Calculations on an O atom (bonded to 2 In and 1 Ga; 3.60 Å from the defect) at an O vacancy (charge 0; the missing O was bonded to 1 In, 1 Ga and 1 Zn; nearest metals Ga at 1.5 Å, In at 1.9 Å, Zn at 3.0 Å, Zn at 3.4 Å and Zn at 3.7 Å) in reduced-density amorphous InGaZnO4 (ρ = 5.24 g cm⁻³) with LAK on r2SCAN geometries (remark: such values missed their lab check; a learned potential made the glass) yield a quadrupole coupling C_Q of ¹⁷O of 4.20 MHz.